Computed values

Ga8AsN7 [P3m1]
functional: PET-OMat-S (machine-learned potential)
mixing energy relative to GaN and GaAs in the P63mc structure: 157.6 meV/atom

monoclinic Ga₂AsN [Cm]
functional: HSE06
mixing energy relative to GaN and GaAs in the P63mc structure: 205.9 meV/atom